Computed values

formula, symmetry, system, theory, remark, WF [eV]
InNiRuZr, "F4̄3m, No. 216", "(110) slab, 6.7-Å-thick slab", GGA-PBEsol, -, 4.29
ZnRuHf₂, "P4/mmm, No. 123", "(110) slab, 13.6-Å-thick slab", r2SCAN+SOC, -, 4.34
Y₃GeC, "Cmcm, No. 63", "(100) slab, 7.4-Å-thick slab", r²SCAN, "doubtful: the cells may differ in a second way, such as a distortion that only some of them made, so their differences needn't come from the stated change", 2.67
IrGe₄, "Ccce, No. 68", "(001) slab, 5.7-Å-thick slab", HSEsol, -, 4.28
Pt₂ZrSr, "P4/mmm, No. 123", "(110) slab, 4.8-Å-thick slab", r2SCAN+SOC, -, 2.90
FeCrSi, "F4̄3m, No. 216", "(110) slab, 5.6-Å-thick slab", MS2, doubtful, 4.68
ZnNb₂Hf₂, "I4/mmm, No. 139", "(110) slab, 9.4-Å-thick slab", vdW-DF2, -, 3.99
PdSe₂, -, "(112̄0)-cut slab, approximately 8 Å thick, with Pt on the outermost Pd sites", SOGGA, -, 5.01
Ti₃Sb, "I4/mcm, No. 140", "(101) slab, 11.6-Å-thick slab", HSE, -, 3.65
PtCu6, R-3m, "(10-11) surface, 10.4 Å film", GGA-PBEsol, -, 4.51
CdZr, "P4/nmm, No. 129", "(110) slab, 8.7-Å-thick slab", v2-sregTM, -, 3.77
In₃MgSr, "I4̄m2, No. 119", "(100) slab, 4.7-Å-thick slab", r²SCAN, doubtful, 3.43
TiPtNiZn, I-4m2, "(100) surface, 7.6 Å film", GGA-PBEsol, -, 4.55
IrCa₆Sr₂, "Fm3̄m, No. 225", "(111) slab, 6.5-Å-thick slab", GGA-PBEsol, doubtful, 2.74
Ti₂HfSi₂, "P4/mbm, No. 127", "(101) slab, 10.5-Å-thick slab", GGA-PBEsol, -, 3.76
LaNi2Ga, P63/mmc, "(10-10) surface, 3.6 Å film", HSE, -, 2.97
AuPtTi, "I4mm, No. 107", "(110) slab, 9.4-Å-thick slab", r²SCAN, -, 4.74
CrMo₄Nb, "P4/mmm, No. 123", "(101) slab, 11.8-Å-thick slab", r2SCAN+rVV10, -, 3.90
TiTa6Nb2, P-3m1, "(11-20) surface, 9.2 Å film", mBEEF, -, 4.71
Cu₂Au₄Sr₃, "C2/m, No. 12", "(110) slab, 8.3-Å-thick slab", r2SCAN+D3(BJ)-ATM+SOC, -, 2.99
PtAu3In2, C2/m, "(100) surface, 6.3 Å film", r2SCAN+SOC, -, 4.49
YRhAu2, I4/mmm, "(100) surface, 4.0 Å film", GGA-PBEsol, -, 3.78
MoW₂TaN₄, "P6̄m2, No. 187", "(112̄0) slab, 7.1-Å-thick slab", r²SCAN, -, 4.30
La2AuGe, P4/mmm, "(110) surface, 7.7 Å film", BLYP, -, 2.60